Calculated properties

| crystal | method | equilibrium charge state at midgap [e] |
|---|---|---|
| intralayer Mo interstitial in free-standing monolayer 2H-WSe₂ | rev-vdW-DF2 | 0.00 |